ordered MgSn0.5Si0.5N2 (I-42m) / vdW-DF2 / onset of strong absorption (10 per μm): 3.482 eV / reflectance at 589 nm: 18.58 % / refractive index at 589 nm: 2.514 / extinction coefficient at 589 nm: 0.048 / refractive index at 193 nm: 2.347 / extinction coefficient at 193 nm: 0.970
barium chromate(V) (Ba3Cr2O8) (R-3m), (10-10) biaxial strain, ε = +2.25% / AM05 / density of states within about 0.4 eV of the Fermi level: 0.406 states/eV per atom / spin polarisation near the Fermi level: 95.22 % / largest spin moment on one atom: 0.860 μB
cubic perovskite sodium tantalum oxide / TASK (remark: doubtful) / hole mass (harmonic mean over directions): 1.571 m_e
Ag4 Hf1 Sc3 (I4/mmm), I4/mmm ordering, 50% unlike pairs / TM / density of states within about 0.4 eV of the Fermi level: 1.072 states/eV per atom
Fe5 Ta4 V1 (P4/mmm) / DFT (r2SCAN) (remark: doubtful) / volume: 14.1 Å³ per atom
Lu1 Ni1 Si1 (I41md), lattice fixed to that of CeNiSi / DFT-PBEsol / bulk modulus: 86 GPa
Au1 Ni2 Zr5 (P-4m2) / SevenNet-0 (machine-learned potential) / energy of formation: -0.22 eV per atom
Au2 Ge1 S2 Se2 Sr1 (P21212) / hybrid DFT (HSE06) / lattice constant a: 7.590 Å / lattice constant b: 8.652 Å / lattice constant c: 6.519 Å / density: 6.022 g/cm³ / mean distance to the nearest neighbour: 2.401 Å
Nb1 Ni5 (F-43m) / MACE-MPA-0 (machine-learned potential) / energy of formation: -0.18 eV per atom
C16H6S6 (C2/c), 6 GPa / DFT (LDA) / mean electron mass: 1.77 electron masses
Al1 Cu5 Pt2 (C2/m) / PET-OMat-S (machine-learned potential) / volume: 13.2 Å³ per atom
Na5AuAs2 (R-3m) / DFT-PBEsol / bulk modulus: 29 GPa